DFT results

Calculations on Mg adatom on a free-standing 1T-SnS$_{2}$ monolayer containing a single top-layer S vacancy (adsorption from the upper side, 47 sheet atoms per supercell) with r2SCAN+rVV10 yield a highest filled level relative to the vacuum (on the atom's side) of -5.64 eV and a lowest empty level relative to the vacuum (on the atom's side) of -4.68 eV.

With HSE06+rVV10 on r2SCAN+rVV10 geometries, we obtain for free-standing monolayer InSe with one Se vacancy in the upper face (63-atom supercell of the sheet) a highest filled level relative to the vacuum (upper face) of -6.11 eV and a lowest empty level relative to the vacuum (upper face) of -4.07 eV.

With HSE06+rVV10 on r2SCAN+rVV10 geometries, we obtain for In/1H-MoSe$_{2}$ monolayer with one upper-face Se monovacancy (one In atom, no substrate) (adsorption from the upper side, 80 sheet atoms per supercell) a highest filled level relative to the vacuum (on the atom's side) of -5.39 eV and a lowest empty level relative to the vacuum (on the atom's side) of -4.23 eV.

With r2SCAN+rVV10, we obtain for single Al atom on bicrystalline freestanding monolayer h-BN, 21.8° tilt boundary, 5-7 ring structure with B-B bonds (adsorption from the upper side, 96 sheet atoms per supercell) (remark: the cell has a second, opposite boundary) a highest filled level relative to the vacuum (on the atom's side) of -3.96 eV and a lowest empty level relative to the vacuum (on the atom's side) of -2.87 eV.

Calculations on one Mn atom on free-standing monolayer 1T-SnS2 with two S vacancies, one in each face and as close as they can be (where it lands, in a periodic sheet of 46 atoms) with HSE06+rVV10 on r2SCAN+rVV10 geometries yield a highest filled level relative to the vacuum (on the atom's side) of -6.34 eV and a lowest empty level relative to the vacuum (on the atom's side) of -4.99 eV.

With HSE06+rVV10 on r2SCAN+rVV10 geometries, we obtain for single Mo atom on bicrystalline freestanding monolayer h-BN, 21.8° tilt boundary, 5-7 ring structure with B-B bonds (adsorption from the upper side, 96 sheet atoms per supercell) (remark: the cell has a second, opposite boundary) a highest filled level relative to the vacuum (on the atom's side) of -4.40 eV and a lowest empty level relative to the vacuum (on the atom's side) of -2.30 eV.

Calculations on Ru/1H-MoS$_{2}$ free-standing monolayer with two adjacent top-face S monovacancies (one Ru atom) (adsorption from the upper side, 79 sheet atoms per supercell) with r2SCAN+rVV10 yield a highest filled level relative to the vacuum (on the atom's side) of -5.48 eV and a lowest empty level relative to the vacuum (on the atom's side) of -4.76 eV.

With HSE06+rVV10 on r2SCAN+rVV10 geometries, we obtain for one Na atom on free-standing pristine monolayer h-BN, at 4% biaxial tension (where it lands, in a periodic sheet of 72 atoms) a highest filled level relative to the vacuum (on the atom's side) of -3.19 eV and a lowest empty level relative to the vacuum (on the atom's side) of -1.85 eV.

With r2SCAN+rVV10, we obtain for Al adatom on a free-standing 1T-HfSe$_{2}$ monolayer containing a single top-layer Se vacancy (adsorption from the upper side, 47 sheet atoms per supercell) a highest filled level relative to the vacuum (on the atom's side) of -4.91 eV and a lowest empty level relative to the vacuum (on the atom's side) of -4.80 eV.

With r2SCAN+rVV10, we obtain for one Mo atom on free-standing monolayer 1H-WS2 with a vacancy of one W and all its six S neighbours (where it lands, in a periodic sheet of 74 atoms) a highest filled level relative to the vacuum (on the atom's side) of -5.64 eV and a lowest empty level relative to the vacuum (on the atom's side) of -5.29 eV.

With r2SCAN+rVV10, we obtain for Ti/1H-MoS$_{2}$ free-standing monolayer with two adjacent top-face S monovacancies (one Ti atom) (adsorption from the upper side, 79 sheet atoms per supercell) a highest filled level relative to the vacuum (on the atom's side) of -5.64 eV and a lowest empty level relative to the vacuum (on the atom's side) of -4.72 eV.

With HSE06+rVV10 on r2SCAN+rVV10 geometries, we obtain for free-standing monolayer h-BN with a four-atom hole (one N and its three neighbours) (68-atom supercell of the sheet) a highest filled level relative to the vacuum of -6.51 eV and a lowest empty level relative to the vacuum of -3.04 eV.

With r2SCAN+rVV10, we obtain for one Ti atom on a free-standing InSe monolayer missing one Se atom from its upper face (adsorption from the upper side, 63 sheet atoms per supercell) a highest filled level relative to the vacuum (on the atom's side) of -5.09 eV and a lowest empty level relative to the vacuum (on the atom's side) of -4.06 eV.

Calculations on one Cr atom on substrate-free monolayer 1H-WSe$_{2}$ with one vacant W site (adsorption from the upper side, 80 sheet atoms per supercell) with r2SCAN+rVV10 yield a highest filled level relative to the vacuum (on the atom's side) of -5.31 eV and a lowest empty level relative to the vacuum (on the atom's side) of -4.24 eV.

Calculations on one Ni atom on suspended single-layer 1H-WS$_{2}$ with one O substituting for S on the upper side (adsorption from the upper side, 81 sheet atoms per supercell) with HSE06+rVV10 on r2SCAN+rVV10 geometries yield a highest filled level relative to the vacuum (on the atom's side) of -5.75 eV and a lowest empty level relative to the vacuum (on the atom's side) of -3.74 eV.

With HSE06+rVV10 on r2SCAN+rVV10 geometries, we obtain for one Pd atom on unsupported 1T-PtSe$_{2}$ monolayer with one missing Pt atom (adsorption from the upper side, 47 sheet atoms per supercell) a highest filled level relative to the vacuum (on the atom's side) of -5.43 eV and a lowest empty level relative to the vacuum (on the atom's side) of -4.48 eV.